Computed values

When VSb3(PO4)6 in P1 is calculated with r2SCAN+U, the TCW is -0.35 K. When AgSe4 in P21/c is calculated with r2SCAN+rVV10, the principal EFG component Vzz at the Ag site is 7.11 ×10²¹ V/m² and the EFG asymmetry parameter η at the Ag site is 0.32.